DFT results

Q: What does r2SCAN meta-GGA give for HfV3Cd2C2 (P3m1)?
A: The computed bandgap energy is 0.00 eV.

Q: What does DD-RSH-CAM give for GaAlSe3 (Cmc2_1, no. 36)?
A: The computed minimum direct band gap is 2.089 eV.

Q: What does DFT-LDA give for NbFeIrNi (Pmmm) (spins 120° spiral)?
A: The average DOS within approximately ±0.4 eV of the Fermi level is 0.833 states/eV per atom, the largest local spin magnetic moment μ_spin is 1.265 μB and the ΔE vs. the FM-start solution is 45.97 meV per Fe atom.

Q: What does HSE06+D3 give for SiH8 (I-4m2, no. 119) (pressure: 1 GPa) (remark: doubtful)?
A: The CBM effective mass is 0.73 m_e.

Task: estimate the MACE-MPA-0+D3(BJ) (machine-learned potential) result for YCr2AlO6 (R3, no. 146) (remark: without LO-TO splitting).
Answer: highest-frequency Γ mode without LO–TO splitting 734 cm^-1

Task: estimate the PBEsol+DMFT result for Sc3VIr4 (R-3m).
Answer: largest persistent d-electron local moment in the paramagnet 1.766 μB, max. instantaneous d moment 2.374 μB and quasiparticle mass enhancement 2.354

Task: estimate the LDA (VWN) result for Mg6RhPt5 (Cmmm, no. 65) (uniaxially strained by -4.5% along [010], zero transverse strain).
Answer: computed bandgap energy 0.00 eV

Task: estimate the DFT (PBEsol) result for Ga4Al2N3AsP2 (R3, no. 146) (+2.4% (0001) biaxial strain, out-of-plane dimension fixed).
Answer: average DOS within approximately ±0.4 eV of the Fermi level 0.088 states/eV per atom, strain energy Es 13.54 meV atom⁻¹ and average of the two in-plane principal stresses (tension taken as positive) 5.569 GPa

Q: What does DFT (PBEsol) give for Ce2Co2TiGeH2 (P4mm)?
A: The average DOS within approximately ±0.2 eV of the Fermi level is 1.480 states/eV per atom, the DOS spin polarization near EF is 2.04 % and the largest local spin magnetic moment μ_spin is 0.231 μB.

Q: What does rVV10 give for C6H14AgN4O12 (P-1, no. 2) (biaxial ε∥ = -1%, (001) plane)?
A: The cell volume per atom is 9.2 A^3/atom.

Q: What does DFT (PBEsol) give for Zr3NbCN2 (Imm2, no. 44)?
A: The cell volume per atom is 13.3 A^3/atom.

Task: estimate the DFT-LDA result for Zr2Ag2Tl3Sn (Fmmm, no. 69) (remark: doubtful: it includes the strain energy of another functional's geometry).
Answer: formation enthalpy -0.14 eV atom⁻¹

Q: What does LAK give for Re3Ru (Imm2, no. 44)?
A: The average DOS within approximately ±0.2 eV of the Fermi level is 0.630 states/eV per atom and the mean carrier speed at the Fermi energy is 5.202 10⁵ m/s.

Task: estimate the DFT (PBEsol) result for Co5Ti6 (Immm, no. 71).
Answer: lowest zone-center optical phonon frequency (negative if imaginary) 76.64 cm^-1

Task: estimate the r2SCAN meta-GGA result for ordered W1.5Mo0.5CuCo5 (P4/mmm, no. 123) (pressure: 5 GPa) (remark: doubtful: a reported test of magnetic order or of stability may not show what is said of it).
Answer: magnetization M 0.31 μB/atom

Q: What does LAK give for ordered In0.5Al0.5BAs2 (I-42m, no. 121)?
A: The directional harmonic mean hole mass ⟨1/mh*⟩⁻¹ is 0.200 m_e.

Q: What does GW (G₀W₀@HSE06) give for ordered Ba0.5Sr0.5O2 (C2/m, no. 12) (pressure: 16 GPa)?
A: The computed minimum direct band gap is 4.995 eV and the median photon energy of the optical transitions is 13.22 eV.

Task: estimate the PET-OMat-S+D3(BJ) (machine-learned potential) result for C2H6Zn (P2_1/c, no. 14) (pressure: 4 GPa) (remark: without LO-TO splitting).
Answer: highest-frequency Γ mode without LO–TO splitting 3100 cm^-1

Q: What does HISS give for Ti2CoNiSi2 (R3m)?
A: The computed bandgap energy is 0.00 eV.

Q: What does PET-MAD-S 1.6 (machine-learned potential) give for ordered Ge0.8125Si0.1875 (R3m, no. 160)?
A: The formation enthalpy is 0.01 eV atom⁻¹.

Q: What does DFT-LDA give for CsHgCl3 (Pm-3m) (on the lattice of CsPbCl3)?
A: The isotropic aggregate VP is 2.479 km s⁻¹, the transverse wave speed cT in a polycrystalline solid is 1.448 km s⁻¹ and the elastic-constant Debye temperature TD is 147.2 K.

Q: What does WC give for BaLiSeF (P4/nmm, no. 129)?
A: The cell volume per atom is 21.1 A^3/atom.

Q: What does vdW-DF-cx give for ordered Ba0.5Ca0.5HfO3 (Pmm2, no. 25)?
A: The CBM effective mass is 0.59 m_e.

Task: estimate the mBJ result for Li8SnSiO8 (Amm2).
Answer: CBM effective mass 0.84 m_e

Q: What does r2SCAN meta-GGA give for TiHf2NbO8 (Cm) (+2.4% uniaxial strain along [001], other dimensions held) (remark: doubtful: the average over energy may be far from the value at the Fermi level itself, and can even change the other way)?
A: The average DOS within approximately ±0.4 eV of the Fermi level is 0.536 states/eV per atom.

Task: estimate the DFT-LDA result for RuIr3Co4 (C2/m) (spins 120° spiral).
Answer: magnetization M 0.00 μB/atom

Task: estimate the HSE06+BSE result for C6F4I2 (P21/c).
Answer: EB of the lowest-lying direct exciton 1.309 eV, energy of the lowest optically active exciton 3.220 eV and real part of the complex refractive index at 589 nm with excitonic effects 2.030

Q: What does HSE06 hybrid DFT give for K2ZrTaS6 (Fm-3m, no. 225)?
A: The lowest zone-center optical phonon frequency (negative if imaginary) is -95.02 cm^-1.

Task: estimate the DFT (PBEsol) result for WV3O8 (P2/m, no. 10).
Answer: cell volume per atom 10.1 A^3/atom

Q: What does mTASK give for C8H18N2O4 (C2/m, no. 12) (pressure: 4 GPa) (remark: doubtful)?
A: The directional harmonic mean hole mass ⟨1/mh*⟩⁻¹ is 4.066 m_e.

Q: What does PBEsol+U give for YSb2 (P4/nmm, no. 129)?
A: The average DOS within approximately ±0.4 eV of the Fermi level is 0.563 states/eV per atom.

Q: What does PET-OMat-S (machine-learned potential) give for La4PTe3 (I4/mmm, no. 139) (remark: without LO-TO splitting)?
A: The highest-frequency Γ mode without LO–TO splitting is 250 cm^-1.